formula & space group & system & measured & functional & remark & formation energy from the elements [eV/atom] \\
\hline
SnPbGe2 & No. 25 & - & - & DFT (LDA) & - & 0.22 \\
GeBi2P2I2 & No. 166 & - & - & rev-vdW-DF2 & - & -0.22 \\
Ga2InP3 & No. 156 & - & - & PET-OMAD-S (machine-learned potential) & - & -0.31 \\
Ag2FBr & P4/nmm & - & - & PBE+D3 & - & -0.79 \\
InN & No. 187 & - & InN (P63mc): formation enthalpy -17 kJ/mol, or -0.0881 eV/atom & PET-OMat-S (machine-learned potential) & - & 0.58 \\
CoRh & C2/m & - & - & DFT (PBE) & - & 0.07 \\
Mg3Zn4O7 & No. 160 & R3m order with 43% unlike pairs & - & PBE+D3 & - & -2.02 \\
SbScSe2Te & No. 160 & - & - & DFT (LDA) & - & -0.81 \\
SnGeSe4 & No. 65 & - & - & DFT (PBEsol) & doubtful: it includes the strain energy of another functional's geometry & -0.03 \\
Fe2PtNi9 & No. 123 & - & - & revTPSS & doubtful: it includes the strain energy of another functional's geometry & -0.08 \\
VTaNbC3 & P3m1 & - & - & MS2 & doubtful: it includes the strain energy of another functional's geometry & -0.50 \\
CdPbSeTe & No. 160 & - & - & DFT (LDA) & doubtful: it includes the strain energy of another functional's geometry & -0.26 \\